Simulation summary

4H-SiC, Be at the C position, quasi-cubic (k) C site, total magnetic moment 0 μB for q = +2 and 1 μB for q = +1, metastable configuration for q = +1; HISS (remark: it has rearranged away from the named sites; one charge is never the lowest (negative U)); mass-weighted structural difference ΔQ = (Σ m$_i$ ΔR_i²)^½ between charge states +2 and +1 1.56 amu^½ Å; maximum atomic displacement between charge states +2 and +1 0.16 Å
baddeleyite (ZrO$_2$), S at the O position, O site, CN = 3 (Zr), d$_{avg}$ = 2.09 Å, M = 0 μB (q = +4), 1 μB (q = +3); DD-r²SCAN (remark: it has rearranged away from the named sites; one charge is never the lowest (negative U)); mass-weighted structural difference ΔQ = (Σ m$_i$ ΔR_i²)^½ between charge states +4 and +3 5.03 amu^½ Å; maximum atomic displacement between charge states +4 and +3 0.62 Å
β-Si$_3$N$_4$, S at the N position, 3-fold Si-coordinated N site, mean distance 1.74 Å, total magnetic moment 1 μB for q = -2 and 0 μB for q = -3, metastable configuration for q = -2; HISS (remark: it has rearranged away from the named sites; one charge is never the lowest (negative U)); mass-weighted structural difference ΔQ = (Σ m$_i$ ΔR_i²)^½ between charge states -2 and -3 4.33 amu^½ Å; maximum atomic displacement between charge states -2 and -3 0.58 Å
beta-Ga2O3 (C2/m), Cr on Ga's site, on the Ga site with 6 O neighbours at a mean 2.00 Å, net spin 1 μB at charge +2 and 2 μB at charge +1, in a metastable form at charge +2; HSE06 (remark: may be a broken-symmetry spin state); mass-weighted structural difference ΔQ = (Σ m$_i$ ΔR_i²)^½ between charge states +2 and +1 2.45 amu^½ Å; maximum atomic displacement between charge states +2 and +1 0.25 Å
InGaZnO4 (P2/m), interstitial F next to interstitial H, with its cations ordered, net spin 2 μB at charge +2 and 1 μB at charge +1; DD-r²SCAN (remark: the same atoms are lower as another defect); mass-weighted structural difference ΔQ = (Σ m$_i$ ΔR_i²)^½ between charge states +2 and +1 3.19 amu^½ Å; maximum atomic displacement between charge states +2 and +1 0.20 Å
monoclinic HfO2 (P21/c), F on O's site next to a vacancy of O, on the O site with 4 Hf neighbours at a mean 2.20 Å and the O site with 3 Hf neighbours at a mean 2.08 Å, net spin 0 μB at charge -1 and 1 μB at charge -2; HISS; mass-weighted structural difference ΔQ = (Σ m$_i$ ΔR_i²)^½ between charge states -1 and -2 2.65 amu^½ Å; maximum atomic displacement between charge states -1 and -2 0.17 Å
zinc-blende GaAs (F-43m), Pt on Ga's site, net spin 2 μB at charge +1 and 3 μB at charge 0; r2SCAN (remark: the spin is unsure); mass-weighted structural difference ΔQ = (Σ m$_i$ ΔR_i²)^½ between charge states +1 and 0 1.66 amu^½ Å; maximum atomic displacement between charge states +1 and 0 0.06 Å
near-interface H interstitial in SiO$_2$/Si(110), 5.2 Å from interface 2 in a-SiO$_2$, bonded to 1 O for q = +1 and to 1 Si for q = -1; HSE06 (remark: one site in one model; one charge is only metastable; this method missed its lab check; includes rebonding); mass-weighted atomic displacement on charge capture or emission, ΔQ (+1/-1) 7.9 amu^½ Å
zircon-type HfSiO$_4$, Si vacancy, total magnetic moment 3 μB for q = +1 and 2 μB for q = 0; DD-r²SCAN (remark: the same atoms are lower as another defect; the spin is unsure); mass-weighted structural difference ΔQ = (Σ m$_i$ ΔR_i²)^½ between charge states +1 and 0 3.55 amu^½ Å; maximum atomic displacement between charge states +1 and 0 0.18 Å
diamond cubic Si, Hf at an interstitial site, total magnetic moment 2 μB for q = +2 and 3 μB for q = +1; r2SCAN (remark: the spin is unsure); mass-weighted structural difference ΔQ = (Σ m$_i$ ΔR_i²)^½ between charge states +2 and +1 0.92 amu^½ Å; maximum atomic displacement between charge states +2 and +1 0.06 Å
alpha-quartz SiO2 (P3221), C on O's site next to interstitial H, net spin 1 μB at charge 0 and 0 μB at charge -1; HISS; mass-weighted structural difference ΔQ = (Σ m$_i$ ΔR_i²)^½ between charge states 0 and -1 1.65 amu^½ Å; maximum atomic displacement between charge states 0 and -1 0.14 Å
Mg1 O1 (No. 225), P at the O position, total magnetic moment 1 μB for q = +4 and 0 μB for q = +3; r2SCAN (remark: it has rearranged away from the named sites; one charge is never the lowest (negative U); an unsure charge correction); mass-weighted structural difference ΔQ = (Σ m$_i$ ΔR_i²)^½ between charge states +4 and +3 1.42 amu^½ Å; maximum atomic displacement between charge states +4 and +3 0.14 Å